DFT results

r²SCAN predicts that TiNbMnRu (space group Cmm2) has a density of states within about 0.4 eV of the Fermi level of 0.311 states/eV per atom. HSE06 predicts that Sc3Ir2Tl (space group P4/mmm) has a density of states within about 0.4 eV of the Fermi level of 0.284 states/eV per atom and a highest zone-centre vibration of the computed cell of 339.0 cm⁻¹.